Computed values

ScInGaAlS6 (Cm, monoclinic) was studied in DFT (LDA) (remark: doubtful: it includes the strain energy of another functional's geometry), where its formation energy referenced to the Cm phases of In2GaAlS6 and Sc2GaAlS6 equals 1.167 meV per atom.